Simulation summary

ZnBeTe2 (110) (space group Pmn21) (ZnBeTe2-terminated, with ZnBeTe2 beneath) was studied in r2SCAN+rVV10, where its azimuthally averaged tensile surface stress equals 0.2 N/m.
Within r2SCAN+rVV10, BaWS4 (010) (space group P21/c) (S-terminated, with S and S beneath) is found to have an azimuthally averaged tensile surface stress of 0.6 N/m.
Within r²SCAN, Ba3Pt4In4 (100) (space group Immm) (Ba3Pt4In4-terminated, with Ba3Pt4In4 beneath) is found to have an azimuthally averaged tensile surface stress of 0.8 N/m.
Ba3Al2P4 (011) (space group Pnma) (Ba-terminated, with P beneath) was studied in r2SCAN+rVV10, where its azimuthally averaged tensile surface stress equals 0.3 N/m.
Within r²SCAN, CuGe2As3 (010) (space group Cc) (CuGeAs2-terminated, with Ge2As2 beneath) is found to have an azimuthally averaged tensile surface stress of -0.1 N/m.
Within r2SCAN+rVV10, AgIn3Sb2Te2 (001) (space group P-4m2) (terminated by half a layer of Ag, with Te beneath) is found to have an azimuthally averaged tensile surface stress of 0.3 N/m.
Nb2Te3 (100) (space group C2/m) (Te-terminated, with 2 Te beneath) was studied in r2SCAN+rVV10, where its azimuthally averaged tensile surface stress equals 1.1 N/m.
alpha-dysprosium (0001) (Dy-terminated, with Dy beneath) was studied in r²SCAN, where its azimuthally averaged tensile surface stress equals 0.9 N/m.
Within r2SCAN+rVV10, ordered SrTe0.2Se0.8 (001) (space group I4/m) (Sr5TeSe4-terminated, with Sr5TeSe4 beneath) is found to have an azimuthally averaged tensile surface stress of 0.7 N/m.
La3Cu2Al3 (010) (space group Cmcm) (La-terminated, with 2 La beneath) was studied in r²SCAN, where its azimuthally averaged tensile surface stress equals 1.3 N/m.
Ba4Ru3O10 (010) (space group Cmce) (O-terminated, with Ba and RuO beneath) was studied in r²SCAN, where its azimuthally averaged tensile surface stress equals 0.8 N/m.
Ag2PdSnF8 (010) (space group P-1) (Ag-terminated, with F beneath) was studied in r²SCAN, where its azimuthally averaged tensile surface stress equals -0.4 N/m.
MnC2O4·2H2O (001) (space group C2/c) (terminated by 2 O, with CH2 beneath) was studied in r2SCAN+U+rVV10, where its azimuthally averaged tensile surface stress equals 0.6 N/m.
Within r²SCAN, beta-gallium sesquioxide (20-1) (terminated by half a layer of Ga, with 2 O beneath) is found to have an azimuthally averaged tensile surface stress of -0.9 N/m.
YbAg2 (110) (space group I4/mmm) (YbAg2-terminated, with YbAg2 beneath) was studied in r²SCAN, where its azimuthally averaged tensile surface stress equals 0.7 N/m.
The (100) surface of BaRh2 (space group Fd-3m) (ending in half a plane of Rh over Ba) was studied in r²SCAN, where its azimuthally averaged tensile surface stress equals 1.1 N/m.
Within r²SCAN, the (001) surface of BiGaO3 (space group Pcca) (ending in half a plane of O over Ga) is found to have an azimuthally averaged tensile surface stress of 1.0 N/m.
Sr4AlTaO8 (010) (space group Cmmm) (Sr2O2-terminated, with AlTaO4 beneath) was studied in r²SCAN, where its azimuthally averaged tensile surface stress equals 1.7 N/m.
BaAg2SiSe4 (100) (space group I-42m) (terminated by 2 Se, with BaAg2Si beneath) was studied in r2SCAN+rVV10, where its azimuthally averaged tensile surface stress equals 1.1 N/m.
Y3IrO6 (10-11) (space group R-3) (terminated by half a layer of Ir, with O and O beneath) was studied in r²SCAN, where its azimuthally averaged tensile surface stress equals -0.6 N/m.
The (10-1) surface of Ti6N5 (space group C2/m) (ending in Ti over Ti4N5) was studied in r²SCAN, where its azimuthally averaged tensile surface stress equals 4.2 N/m.
The (10-10) surface of Ca2PtZn6 (space group P-3m1) (ending in CaZn over 2 Zn) was studied in r²SCAN, where its azimuthally averaged tensile surface stress equals 0.5 N/m.
Zr5Ni4Al (201) (space group P4/m) (terminated by 2 Ni, with Zr beneath) was studied in r²SCAN, where its azimuthally averaged tensile surface stress equals 1.7 N/m.
Within r2SCAN+rVV10, HgSnS (001) (space group P21/m) (Hg-terminated, with S beneath) is found to have an azimuthally averaged tensile surface stress of 0.3 N/m.